r²SCAN ΔSCF on HSE06 geometries predicts that a Si atom (bonded to 3 O at 1.61 to 1.63 Å and 1 Si at 2.33 Å; 3.1 Å from the defect's centre; 0.6 Å into the amorphous SiO2 from the interface) at a Si dangling bond (backed by three O) (charge 0; spin moment 1 μB; 2.6 Å into the amorphous SiO2 from the interface) in a stack of SiO2/Si(001) stack (structure 2) (remark: atoms' shifts narrowly missed their lab check; one small model of the interface; the mean of any spin-split line; the frozen core made Si's shifts 12% too large in test molecules; includes this model's interface dipole) has a Si 2p binding energy shift with respect to the average in the interior of defect-free silicon of 2.56 eV.